Simulation summary

[r²SCAN+rVV10] hydroxylated (-111) surface of monoclinic ZrO₂ with 4.5 bridging OH groups per nm², P atom (bonded to 3 O and C) of intact adsorbed BuPO3H2, coverage 0.75 × 10¹⁴ cm⁻² (remark: at best metastable, as a reacted form is lower): minimum bond distance r_min(P–O) = 1.50 angstrom, largest bonded P–O distance = 1.57 angstrom, interatomic distance between bonded P and C atoms = 1.78 angstrom, z coordinate relative to the highest non-hydrogen atom of the slab without adsorbate = 1.8 angstrom